Calculated properties

Calculations on Hg3SSeTe (space group Cm) (constrained to the Cd3SSeTe lattice) with DFT-PBEsol yield a frequency of the lowest Γ-point optical mode (negative values denote imaginary frequencies) of 17.40 1/cm.